| crystal | space group | case | theory | remark | result | observed |
|---|---|---|---|---|---|---|
| CrNb3Se8 | R3m | - | r2SCAN+rVV10 | - | density 6.06 g/cm³; cohesive energy 4.70 eV/atom; states at Fermi level 0.129 per eV per atom | - |
| BaZnSbTe4 | Pnnm | - | r²SCAN | - | magnetic moment 0.00 μB/atom | - |
| Li4CaSeI4 | I4/mmm | - | r²SCAN | - | density 3.95 g/cm³; energy above competing phases 36 meV/atom; cohesive energy 3.14 eV/atom | - |
| BiSc2Se5 | C2/m | - | r2SCAN+rVV10 | - | density 5.54 g/cm³; energy above competing phases 66 meV/atom; cohesive energy 4.37 eV/atom | - |
| VN2O7 | P21/c | treated as non-magnetic | r2SCAN+U+rVV10 | - | formation energy -0.95 eV/atom | - |
| SiO2 | P3121 | (10-11)-oriented surface | r2SCAN+rVV10 | - | surface energy 1.37 J/m2 | surface energy = 0.5 J/m² (quartz, (10-11) face, 77 K) |
| TiCrAs | P-62m | - | GGA-PBEsol | - | logarithmic mean energy of the phonons that couple 22.3 meV; product of λ and the phonons' mean square energy 191 meV² | - |
| Mg2Ti2Se5 | P1 | - | r2SCAN+rVV10 | - | formation energy -1.37 eV/atom | - |
| Y12Cu11WO28 | P1 | - | r2SCAN+U | - | volume 14.4 Å³/atom | - |
| SrLaVO4 | Cc | - | r²SCAN | - | largest atomic moment 1.35 μB; magnetisation 0.00 T; lead of parallel spins over the best other order -56 meV per magnetic atom | - |
| Ni3Mo2N4 | P-1 | - | r²SCAN | the magnetic order is undecided | magnetic moment 0.02 μB/atom | - |
| MnMoF5 | C2/c | - | r2SCAN+U | - | calculated band gap 3.75 eV | - |
| Ti6Fe7Zn5 | P-3m1 | - | r²SCAN | - | largest atomic moment 2.64 μB; magnetisation 0.38 T; size of the spin polarisation at Fermi level 9 % | - |
| Ru3Ge2 | P21 | - | r²SCAN | - | magnetic moment 0.00 μB/atom | - |
| Li2CoNi6Ga3 | I4/mmm | - | r²SCAN | - | bulk modulus 149 GPa | - |
| BaGe2NbN5 | P212121 | - | r²SCAN | - | density 5.39 g/cm³; energy above competing phases 43 meV/atom; cohesive energy 5.13 eV/atom | - |
| Cr2IrSe5 | P-1 | - | r2SCAN+rVV10 | - | magnetic moment 0.00 μB/atom | - |
| Mn2FeCuN | P4/mmm | - | r²SCAN | the magnetic order is undecided | magnetic moment 1.93 μB/atom | - |
| troilite FeS | - | - | r2SCAN+rVV10 | - | calculated band gap 0.86 eV | band gap = 0.1 eV (p-type) |
| Ag2CuO(SeO3) | P-1 | - | r2SCAN+rVV10 | - | density 6.48 g/cm³; energy above competing phases 69 meV/atom; cohesive energy 3.65 eV/atom | - |
| MgCoCuSn | F-43m | - | r²SCAN | - | volume 15.3 Å³/atom | - |
| Na4CdO3 | P-1 | - | r2SCAN+rVV10 | - | bulk modulus 60 GPa | - |
| Li2CdGe | F-43m | - | r2SCAN+D4 | without spin-orbit coupling | calculated band gap 0.10 eV | - |
| CoBr2 | Ibam | - | r2SCAN+U | - | volume 33.0 Å³/atom | - |